Q: What does r2SCAN give for calcium thioaluminate (CaAl2S4) [Cccm]?
A: The density is 2.395 g/cm³, the mean distance to the nearest neighbour is 2.358 Å, the lattice constant a is 5.939 Å, the lattice constant b is 10.19 Å, the lattice constant c is 10.19 Å and the mean distance from S to its 2 nearest neighbours is 2.262 Å.